First-principles data

bixbyite In2O3 [Ia-3], Ga on In's site next to Ga on In's site, charge +1, spin 1/2, on the In site with 6 O at a mean 2.18 Å and the In site with 6 O at a mean 2.19 Å, about C1 symmetry, nucleus: In with 6 O at 2.13 to 2.21 Å, 2.19 Å from the atom with the most spin
functional: DD-PBE0 on HSE06 geometries
e²Qq/h of ¹¹⁵In: -93.5 MHz
Voronoi spin population of the atom: -0.008 electrons